Q: What does GGA-PBEsol give for Fe₂Co₃PtNi₂ (Pmmm) ((001) biaxial strain, ε∥ = -3%, ε⊥ = 0)?
A: The D(E) averaged from about 0.2 eV below to about 0.2 eV above EF is 0.852 states/eV per atom, the spin polarisation of the electronic states near the Fermi level is -40.10 %, the maximum atom-resolved spin moment is 2.640 μB, the strain-induced change in total energy is 34.96 meV per atom and the average in-plane normal stress (+ tensile, − compressive) is -17.60 GPa.

Q: What does TPSS give for NbIrCoNi (Pmmm)?
A: The D(E) averaged from about 0.2 eV below to about 0.2 eV above EF is 0.506 states/eV per atom, the average electron speed at the Fermi level is 3.300 10⁵ m/s, the spin polarisation of the electronic states near the Fermi level is -56.23 % and the maximum atom-resolved spin moment is 0.707 μB.

Q: What does revPBE give for Ni₂NBr (P3m1) (under 15 GPa)?
A: The D(E) averaged from about 0.2 eV below to about 0.2 eV above EF is 1.000 states/eV per atom.

Q: What does vdW-DF2 give for Pb₂TiMoO₆ (I4/m)?
A: The D(E) averaged from about 0.2 eV below to about 0.2 eV above EF is 0.479 states/eV per atom.

Q: What does GGA-PBE give for Cd₃GaN (Pm3̄m)?
A: The D(E) averaged from about 0.2 eV below to about 0.2 eV above EF is 0.572 states/eV per atom.

Task: estimate the GGA-PBEsol result for W₄MoN₅ (Amm2).
Answer: D(E) averaged from about 0.2 eV below to about 0.2 eV above EF 0.526 states/eV per atom

Q: What does GGA-PBEsol give for Li2Sb2O3Te3 (R3) (-2% uniaxial strain along [0001])?
A: The D(E) averaged from about 0.2 eV below to about 0.2 eV above EF is 0.093 states/eV per atom, the strain-induced change in total energy is 1.796 meV per atom and the uniaxial tensile stress (negative in compression) is -1.294 GPa.

Q: What does GGA-PBEsol give for In₂NP (P3m1)?
A: The D(E) averaged from about 0.2 eV below to about 0.2 eV above EF is 0.129 states/eV per atom.